* amorphous InGaZnO4, O atom (bonded to 1 In, 1 Ga and 1 Zn; to 2 In, 1 Ga and 1 Zn without the defect; 3.01 Å from the defect) at an O vacancy holding one H (charge -1; as H on metal; the missing O was bonded to 2 In and 2 Zn; nearest metals Zn at 1.8 Å, Zn at 2.0 Å, In at 2.1 Å, In at 2.6 Å and Zn at 3.8 Å): r²SCAN (remark: not checked against measurements; a learned potential made the glass; it may ionize in a larger cell; metals trap two of the electrons, and in HSE06 such forms are almost never as stable as charge +1; without the cell's charged background, about 0.2 eV higher per unit of positive charge; with the core hole its sign may differ) initial-state O 1s binding-energy shift (relative to its element's mean in the defect-free film) -0.28 eV, initial-state O 1s binding-energy shift (relative to the same atom without the defect) -0.29 eV
* zinc blende BN, interstitial Ni diffusion, path: the lowest for long-range travel, charge 0: r²SCAN (remark: not checked against measurements) lowest principal value of the saddle's elastic dipole less the ground state's orientation average (positive if it expands the crystal) -15.4 eV, middle principal value of the saddle's elastic dipole less the ground state's orientation average (positive if it expands the crystal) -6.2 eV, highest principal value of the saddle's elastic dipole less the ground state's orientation average (positive if it expands the crystal) 20.5 eV
* a shorted capacitor of wurtzite Al0.67Sc0.33N (0001) between Ru(0001) electrodes, 8 cation planes thick, ordered alloy with zigzag chains of the rarer cation, hcp Ru strained to fit the film, abrupt single-domain model, with 2/3 N added for each outermost cation at its top interface: PBEsol on r²SCAN+rVV10 geometries (remark: not checked against measurements; such voltages were far off in lab checks, mostly with the wrong sign) built-in voltage (top electron barrier minus bottom, at zero displacement field) 0.68 V
* amorphous In-Ga-Zn oxide (In:Ga:Zn = 1:2:1), O atom (bonded to 1 In and 2 Ga; 3.44 Å from the defect) at an O vacancy holding one H (charge -1; as H on metal; the missing O was bonded to 1 In, 1 Ga and 1 Zn; nearest metals Zn at 1.7 Å, Ga at 1.9 Å, In at 2.6 Å, Ga at 3.0 Å and Ga at 3.4 Å): LAK on r²SCAN geometries (remark: such values missed their lab check; a learned potential made the glass; it may ionize in a larger cell; metals trap two of the electrons, and in HSE06 such forms are almost never as stable as charge +1) quadrupole coupling C_Q of ¹⁷O 4.64 MHz
* Sc+Mo co-substituted ZrO2 with the tetragonal P42/nmc structure (cation-site fractions: 12.5% Sc, 6.25% Mo), zero stress, one Zr26Sc4Mo2O64 special quasirandom structure (SQS): r²SCAN+rVV10 (remark: not checked against measurements) Hill bulk modulus 186 GPa, Hill shear modulus 67 GPa
* gas-phase protolysis Hf(N(CH3)2)3Cp + N2H4 → Hf(N(CH3)2)3(NH2NH) + CpH: ωB97M-V//ωB97X-D3(BJ) (remark: this method missed its lab check on activation energies) activation enthalpy at 298 K (from separated reactants, singlet path) 82.0 kJ/mol
* RuO2 in P42/mnm, rutile-type structure, in shear on (001) along [010], other stresses relaxed: PBEsol true shear stress (at 21% shear strain) 23.4 GPa, true shear stress (at 24.5% shear strain) 26.8 GPa, true shear stress (at 28% shear strain) 30.2 GPa, true shear stress (at 31.5% shear strain) 32.7 GPa, true shear stress (at 35% shear strain) 31.8 GPa
* the reaction CH2NH2* → CH2* + NH2* on Al-terminated NiAl(100): r²SCAN+rVV10//rev-vdW-DF2 (remark: not checked against measurements) reaction energy (each species adsorbed separately) -1.26 eV
* ordered Hf0.5Zr0.5O2 in Pc, monoclinic, La substitutional on Hf (LaHf), total magnetization (μB): 3 for q = +2, 2 for q = +1: HSE06 (remark: the same atoms are lower as another defect; the spin is unsure; the host itself traps this carrier about as well) transition level above valence band (+2/+1) 0.41 eV, transition level below conduction band (+2/+1) 5.20 eV
* O_i near the SiO2/Si0.75Ge0.25(001) interface, Si0.75Ge0.25 coherently strained to Si, 0.8 Å into the Si0.75Ge0.25 from interface 2, bonded to 2 Si at charge 0, bonded to 2 Si at charge -2, Fermi level at the VBM of Si0.75Ge0.25, against O2 molecules: HISS (remark: one site in one model; not checked against measurements) formation energy (charge 0) -4.35 eV
* interstitial oxygen in amorphous indium gallium zinc oxide (In:Ga:Zn = 2:1:3), at a site where it rests at charge 0 as a peroxide ion, with O bonded to Zn at 1.98 Å, Zn at 2.06 Å, Zn at 2.07 Å, and O bonded to Zn at 1.92 Å, In at 2.20 Å: r²SCAN (remark: a learned potential made the glass; not checked against measurements, and a related check on crystals missed; the RPA puts such levels lower in energy; one site in one model) transition level below conduction band (0/-2) 0.68 eV
* ZB GaAs, Mo interstitial defect (Mo_i), total magnetization (μB): 1 for q = +1, 0 for q = 0: HISS (remark: such values missed their lab check) vertical emission energy if radiative (electron capture at charge +1) 0.44 eV, vertical photoionization energy (electron release from charge 0) 0.80 eV, vertical emission energy if radiative (hole capture at charge 0) 0.92 eV, vertical photoionization energy (hole release from charge +1) 1.28 eV
* fluorinated (-111) face of monoclinic-phase HfO2 carrying 18.3 fluorine atoms per square nanometer, N atom (bonded to 2 C and Ta; N-C 1.45 Å, N-Ta 2.04 Å) of intact adsorbed Ta(NMe2)5, 0.76 nm⁻² coverage: PBEsol ΔSCF on r²SCAN+rVV10 geometries (remark: its lab check passed, but had no case like this; the surface is metastable, as it has a lower form; a bond of the surface opens) core-level N 1s binding energy (from the vacuum level of the adsorbate-free surface, calibrated to one measured line) 405.96 eV
* vapor-phase ligand metathesis of TaH3I2 with AlH3 giving TaH4I and AlH2I: PBE0-D3(BJ)//ωB97X-D3(BJ) (remark: not checked against measurements) reaction enthalpy at 298 K 41.8 kJ/mol
* the reaction SiH3N(CH3)2* → N(CH3)2* + SiH3* on Si-terminated C54-TiSi2(111) precovered with 3.9 (Cp) per nm², 1.82 nm² cell: rev-vdW-DF2 (remark: the layer has a lower arrangement that the search missed; the surface itself rearranges; the layer rearranges into a higher form than its reference, and a lower one may exist; getting through the layer probably has a higher barrier) N-Si distance in the transition state (breaking bond) 2.43 Å, magnitude of the transition state's imaginary frequency (rigid slab) 85 cm-1, net Bader charge on the adsorbate in the transition state -1.27 e, zero-point correction to the forward barrier -0.05 eV
* C on O's site in a stack of monoclinic HfO2(010) between Mo(110) electrodes, 9.8 Å from the electrode's outer plane at interface 1, in the monoclinic HfO2, at a site bonded to 3 Hf, 9.4×10¹³ per cm²: LAK (remark: one site in one model) charge state at the electrode's Fermi level -2 e, number of Bader electrons that the electrode gains from the defect -0.54, Bader charge of the C atom -1.88 e